Q: What does r2SCAN with HSE06's shift give for Ti–Pb–O glass (25.9 at.% Ti, 11.1 at.% Pb and 63 at.% O) (remark: a learned potential made the glass)?
A: The computed Tauc gap is 3.66 eV and the refractive index at 633 nm is 2.400.